| Compound | Symmetry | Case | Theory | Result |
|---|---|---|---|---|
| Mn7Fe9 | Pm-3m, No. 221 | zinc on the manganese site (Zn_Mn) (site 3 of 3), 1 in 14 | PBEsol+DMFT | maximum long-time d-shell magnetic moment in the paramagnetic phase 2.109 μB; max. d-shell μ_inst 2.756 μB |
| Pt2NiCu3 | - | slab cut parallel to the (001) plane, about 11 Å thick (on the ordered crystal's own axes), with Fe for the outermost Cu | PBEsol+DMFT | maximum long-time d-shell magnetic moment in the paramagnetic phase 2.899 μB; max. d-shell μ_inst 3.010 μB |
| Ba2Ti5O9 | P4/mmm | - | PBEsol+DMFT | maximum long-time d-shell magnetic moment in the paramagnetic phase 0.258 μB; max. d-shell μ_inst 1.442 μB |
| V7CrC4O4 | Cm | - | PBEsol+DMFT | maximum long-time d-shell magnetic moment in the paramagnetic phase 0.679 μB; max. d-shell μ_inst 2.037 μB; effective mass enhancement 1.429 |
| Ni2Mo3O8 | P63mc, No. 186 | lithium on the nickel site (Li_Ni) (6-fold site), 1 in 4 | PBEsol+DMFT | maximum long-time d-shell magnetic moment in the paramagnetic phase 1.864 μB; max. d-shell μ_inst 1.929 μB |
| ScCr2AlS6 | R3, No. 146 | - | PBEsol+DMFT | maximum long-time d-shell magnetic moment in the paramagnetic phase 3.098 μB; max. d-shell μ_inst 3.312 μB |
| MgRh2Al | Fm-3m, No. 225 | - | PBEsol+DMFT | maximum long-time d-shell magnetic moment in the paramagnetic phase 0.037 μB; max. d-shell μ_inst 1.070 μB; effective mass enhancement 1.094 |
| Co16Ga15Ni | Fm-3m, No. 225 | - | PBEsol+DMFT | maximum long-time d-shell magnetic moment in the paramagnetic phase 0.285 μB; max. d-shell μ_inst 1.381 μB |